Computed values

| Crystal | Symmetry | Case | Theory | Remark | Substitution energy [eV] |
|---|---|---|---|---|---|
| PtY2Zn3 | Pmm2, no. 25 | zinc-site indium (In_Zn) (next to 2 Pt and 1 Zn), 1 in 24 | r2SCAN+rVV10+SOC | doubtful: it includes the strain energy of another functional's geometry | 0.12 |